First-principles data

1. Zr5Pb3As [P63/mcm]: TM density of states within about 0.4 eV of the Fermi level 0.518 states/eV per atom
2. TiVMoCo(110) surface [P4mm], 8.5 Å film: r²SCAN work function 4.43 eV